1. D024 TiPt3 in P63/mmc, In substituting for Ti (site 1 of 2), 1 in 8: HISS (remark: doubtful: the average over energy may be far from the value at the Fermi level itself, and can even change the other way) density of states within about 0.4 eV of the Fermi energy 0.307 states/eV per atom
2. WAlO4 in C2/m, Br substituting for O (site 2 of 3), 1 in 24: PBEsol (remark: doubtful: the moment doesn't fit the electron count, so bands are partly filled on this k-mesh) total magnetization of the cell 0.872 μ_B, largest on-site spin moment 0.069 μ_B
3. Sc₄Sn₃ in I4̄3d, neutral Sc monovacancy (V_Sc), 28-atom cell, Sn-rich: r2SCAN defect formation enthalpy ΔH_f 1.4 eV
4. RbAuBr₄ in P2₁/c, (001) surface plane, 8.7 Å film: HSE06 computed smallest valence-to-conduction band gap at the same k-point 2.603 eV
5. Hf₂Ta₃, (001)-oriented film, about 9 Å thick ({433} on the underlying cubic axes), with Sc for the outermost Hf: r2SCAN work function Φ 3.2 eV
6. VMo in Fd3̄m, (110) surface plane, 10.8 Å film: PBEsol computed band gap 0.0 eV
7. V₂OF₄ in C2/c: r2SCAN Debye temperature derived from elastic moduli 492.7 K
8. Ba₃NiSb₂O₉ in P3̄m1, Hf substitutional on Sb (Hf_Sb), 1 in 4: r2SCAN total magnetization of the cell 4.99 μ_B, largest on-site spin moment 1.945 μ_B